| Compound | Space group | System | Method | Remark | Result |
|---|---|---|---|---|---|
| Zn4P6N12O | I-43m, No. 217 | - | GAM | - | calculated widest gap near the Fermi level 3.208 eV; calculated gap between filled and empty levels 3.208 eV |
| MgAgCl3 | P-31m, No. 162 | (10-10) facet, slab thickness = 5.7 Å | PBEsol | - | ionization energy 7.05 eV |
| stannite Cu2MnSnSe4 | I-42m | Sb substituting for Sn, 1 in 4 | HSE06 | - | net spin moment of the cell 19.5 μB; largest spin moment on one atom 4.502 μB |
| In2Ga5P2As5 | Cm, No. 8 | - | WC | - | calculated widest gap near the Fermi level 0.339 eV; calculated gap between filled and empty levels 0.339 eV |
| TiPt8 | I4/mmm, No. 139 | substitutional Au impurity at the Pt site (Au_Pt) (next to 11 Pt and 1 Ti), 6.25% Au doping | r2SCAN | - | density of states within about 0.4 eV of the Fermi level 0.772 states/eV per atom |
| NiAuSn6 | C2/m, No. 12 | substitutional Pb impurity at the Sn site (Pb_Sn) (site 3 of 4), substitution level 1/24 | PBEsol | - | substitution energy 0.32 eV |
| Li2TlCl3 | Immm, No. 71 | (010) facet, slab thickness = 12.8 Å | HSE06 | - | ionization energy 7.08 eV |
| Sc6IrTe2 | P31m | P substituting for Te, 1 in 12 | r2SCAN | - | density of states within about 0.4 eV of the Fermi level 0.865 states/eV per atom |
| pyrite-type palladium pernitride | - | neutral Li in an interstitial position (Li_i), supercell of 48 atoms | HSE06 | - | calculated widest gap near the Fermi level 0.222 eV; calculated gap between filled and empty levels 0.000 eV |
| LaPdNiSb2 | P4/nmm, No. 129 | (100) facet, slab thickness = 6.8 Å | PBEsol | - | work function 4.05 eV |
| Ca3La5Se8 | R-3m, No. 166 | neutral missing La atom (v_La) (site 3 of 3), supercell of 32 atoms | r2SCAN | - | density of states within about 0.4 eV of the Fermi level 0.393 states/eV per atom |
| Sr2ZnGeN | P21/m, No. 11 | (010) facet, slab thickness = 5.6 Å | PBEsol | - | surface energy 0.92 J/m2 |
| MgAl2SeS3 | Cm | - | r2SCAN | - | calculated band gap 3.04 eV |
| Ni2Si | P-62m | (10-10) surface, 5.5 Å film | HSE03 | doubtful: it includes the strain energy of another functional's geometry | surface energy 2.24 J/m2 |
| Ta3Cr | P4/mmm, No. 123 | - | r2SCAN | - | density of states within about 0.2 eV of the Fermi level 1.188 states/eV per atom; mean Fermi velocity 4.336 10⁵ m/s |
| α-RhBi2 | - | (001) facet, slab thickness = 12.3 Å | r2SCAN+D3(BJ)-ATM | - | work function 4.29 eV |
| IrCo2Al | P4/mmm, No. 123 | (110) facet, slab thickness = 3.7 Å | r2SCAN | - | net moment 1.15 μB/atom |
| Ca4Ag3Bi | R-3m, No. 166 | - | PBEsol | - | lattice constant a 5.188 Å; lattice constant c 26.34 Å |
| SrPdSb | - | (11-20) thin film, approximately 9 Å thick, indexed in the ordered unit cell, with P on the outermost Sb sites | MS-PBEl | - | density of states within about 0.2 eV of the Fermi level 0.746 states/eV per atom |
| LuBiO3 | Pnma, No. 62 | substitutional Ti impurity at the Bi site (Ti_Bi), 25% Ti doping | r2SCAN | - | net spin moment of the cell 1 μB; largest spin moment on one atom 0.143 μB |
| NaInTiF6 | P312, No. 149 | neutral F interstitial (F_i), supercell of 27 atoms | r2SCAN | - | largest shift of a host atom 1.327 Å |
| Fe5GaAl2 | I4/mmm, No. 139 | neutral missing Fe atom (v_Fe) (next to 4 Al, 2 Fe and 2 Ga), supercell size: 32 atoms, reference: pure elements | SevenNet-0 (machine-learned potential) | - | defect formation energy 0.53 eV |
| L12 PdCu3 | Pm-3m | (311) surface, 5.5 Å film | PBEsol | - | surface energy 1.97 J/m2 |
| Al2PSb | R3m, No. 160 | (11-20) facet, slab thickness = 6.2 Å | PBEsol | - | work function 5.10 eV |
| Ba2RuN2 | I4/mmm, No. 139 | substitutional La impurity at the Ba site (La_Ba), substitution level 1/10 | r2SCAN | - | substitution energy -0.75 eV |
| indium sulfide | Fddd, No. 70 | neutral missing In atom (v_In) (site 1 of 2), supercell of 40 atoms | AM05 | - | net spin moment of the cell 2.993 μB; largest spin moment on one atom 0.630 μB |
| Y6RuIn2 | P-62m, No. 189 | neutral In-on-Ru antisite (In_Ru), supercell of 54 atoms | r2SCAN+SOC | - | density of states within about 0.4 eV of the Fermi level 1.149 states/eV per atom |
| In3Ga4P3As4 | R3m, No. 160 | neutral In-on-Ga antisite (In_Ga) (site 4 of 4), supercell size: 42 atoms, reference: pure elements | r2SCAN+D3(BJ) | doubtful: it includes the strain energy of another functional's geometry | defect formation energy 0.15 eV |
| Sr3CaFe4O12 | Amm2, No. 38 | substitutional Ba impurity at the Sr site (Ba_Sr) (site 3 of 3), substitution level 1/6 | PBEsol | - | lattice constant a 7.543 Å; lattice constant b 7.558 Å; lattice constant c 7.565 Å; mean distance from the doped site to its 12 nearest neighbours 2.708 Å; change in volume per atom 1.166 % |
| CoPt2 | I41/amd | (110) surface, 4.0 Å film | PBEsol+SOC | - | density of states within about 0.2 eV of the Fermi level 1.390 states/eV per atom; largest spin moment on one atom 2.057 μB; largest orbital moment on one atom, in size 0.104 μB |
| Cs2NaCrF6 | Fm-3m | (110) surface, 12.2 Å film | LDA+U | doubtful: it includes the strain energy of another functional's geometry | surface energy 0.57 J/m2 |
| KPF6 | R-3 | (11-20) surface, 11.0 Å film | r2SCAN | - | mean distance to the nearest neighbour 1.764 Å; distance between the film's outermost nuclei 9.661 Å; shortest distance between two atoms 1.601 Å |